Simulation summary

- tungsten titanium tin sulfide W2TiSnS8 [C2/m]: PET-OMAD-S (machine-learned potential) shear modulus (Hill average) 26.30 GPa, Young's modulus (Hill average) 65.42 GPa, highest zone-centre vibration of the computed cell 364.7 cm⁻¹, Poisson's ratio (Hill average) 0.244, longitudinal speed of sound in a polycrystal 3.746 km/s, transverse speed of sound in a polycrystal 2.181 km/s
- ordered CdS0.5Se0.5 [P3m1], As(Se) center, 25% As doping, -2.4% biaxial strain in the (0001) plane: mBJ calculated widest gap near the Fermi level 1.466 eV, calculated gap between filled and empty levels 0.000 eV
- iron selenide FeSe [P4/nmm], sheet, 4-layer: LDA (remark: doubtful) density of states within about 0.2 eV of the Fermi level 0.742 states/eV per atom
- magnesium zinc oxide MgZn2O3 [P21], La(Mg) center, 1/4 substitution: SevenNet-l3i5 (machine-learned potential) substitution energy 0.19 eV
- Cd2SeTe [Cm], Sb substituting for Se (site 3 of 3), 16.7% Sb: r²SCAN (remark: doubtful) net spin moment of the cell 0.252 μB, largest spin moment on one atom 0.058 μB
- L12 Pt3Zn [Pm-3m]: PBEsol density of states within about 0.2 eV of the Fermi level 0.889 states/eV per atom
- Sb8PTe11, sheet: LDA work function 5.25 eV
- Li-Sr-Mg compound LiSr4Mg [I422], neutral Sr(Mg) center, supercell of 24 atoms: PBEsol mean outward shift of the defect site's first shell of neighbours 0.141 Å, largest shift of a host atom 0.145 Å
- Co-Cu-Al compound Co2Cu2Al [Imm2]: LDA (remark: doubtful: it includes the strain energy of another functional's geometry) formation energy -0.09 eV/atom
- ordered NiGe0.5Si0.5 [P21/m], (010) facet, 5.1 Å thick film: SevenNet-l3i5 (machine-learned potential) surface energy 1.32 J/m2
- ordered Hf0.5Ti0.5N [P4/mmm], neutral V(Ti) center, supercell of 32 atoms: PBEsol density of states within about 0.4 eV of the Fermi level 0.397 states/eV per atom
- potassium rubidium sulfide K5RbS6 [Amm2], neutral O(i) center, 36-atom supercell, elemental reference states: r²SCAN (remark: doubtful: it includes the strain energy of another functional's geometry) formation energy -1.42 eV
- Co-Pd compound Co4Pd [Immm], (010) facet, 5.3 Å thick film: MACE-MPA-0 (machine-learned potential) surface energy 2.27 J/m2
- ordered GaTe0.5Se0.25S0.25 [P3m1]: PET-OMat-S+D3(BJ) (machine-learned potential) volume 26.4 Å³/atom
- laurite (RuS2), (001) facet, 5.6 Å thick film: HSE06 calculated smallest direct gap 2.129 eV; vs measured: bulk RuS2 (Pa-3): smallest direct gap 1.85 eV
- tungsten tantalum telluride WTaTe4 [P-6m2]: rev-vdW-DF2 elastic constant C33 44.96 GPa, elastic constant C44 18.26 GPa, Poisson's ratio (Hill average) 0.213
- Sb2SSeTe [R3m]: PBE+D3(BJ) volume 26.8 Å³/atom
- Pb5SnS4Se2 [P-1], neutral Sn-on-Se antisite, 24-atom cell, from the pure elements: SCAN (remark: doubtful: it includes the strain energy of another functional's geometry) formation energy 2.17 eV
- strontium molybdenum ruthenium oxide Sr4MoRuO8 [Cmmm]: PET-MAD-S 1.6 (machine-learned potential) bulk modulus 137 GPa
- scandium indium sulfide ScInS3 [Cm]: PBE shortest distance between two atoms 2.476 Å
- defect chalcopyrite Al2CdTe4: PBEsol volume 31.6 Å³/atom
- Pd-Cu compound Pd3Cu [I4/mmm]: PBEsol density of states within about 0.2 eV of the Fermi level 1.270 states/eV per atom, mean Fermi velocity 2.506 10⁵ m/s
- ordered Mg0.8Zn0.2O [I4/m]: rigid-ion Morse (force field) shear modulus (Hill average) 103.2 GPa, Young's modulus (Hill average) 258.1 GPa, elastic constant C11 305.1 GPa, elastic constant C12 104.2 GPa, elastic constant C13 108.5 GPa, elastic constant C33 298.5 GPa
- W2MoN3 [P-6m2], neutral C interstitial, 24-atom cell, from the pure elements: PBE (remark: doubtful: it includes the strain energy of another functional's geometry) formation energy 4.25 eV
- ordered Sn0.5Ge0.5S0.5Te0.5 [R3m], In(Ge) center, 1/7 substitution: r²SCAN+rVV10 lattice constant a 4.150 Å, lattice constant c 21.10 Å, mean distance from the doped site to its 6 nearest neighbours 2.937 Å, change in volume per atom 0.507 %
- ordered W0.5Mo0.5SSe [P3m1], neutral V(W) center (next to 6 Se), supercell of 36 atoms: PBE+D3(BJ) (remark: doubtful) net spin moment of the cell 0.184 μB, largest spin moment on one atom 0.015 μB
- ordered Hf0.5Zr0.25Ti0.25S2 [P2/m], sheet, 1 layer thick: r²SCAN+D3(BJ) calculated smallest direct gap 0.962 eV
- In2NAs [R3m], C(N) center, 1 in every 7, with -2% equibiaxial strain parallel to (0001) in the ordered crystal's frame: PBE substitution energy 1.18 eV
- ordered Rb0.5Na0.5HO [Pm]: vdW-DF2 calculated widest gap near the Fermi level 2.353 eV, calculated gap between filled and empty levels 2.353 eV
- TaTiCN [R3m], (11-20) facet, 9.2 Å thick film: r²SCAN work function 3.54 eV
- CdHg3Te4 [Pmm2], neutral Cd-on-Hg antisite (site 1 of 4), 32-atom cell, from the pure elements: LDA (remark: doubtful: it includes the strain energy of another functional's geometry) formation energy -0.44 eV
- lithium strontium lead nitride Li4Sr3PbN4 [I-42m]: revTPSS (remark: doubtful: it includes the strain energy of another functional's geometry) energy of mixing from LiSrN and LiPbN in the P42/mmc structure -14.11 meV/atom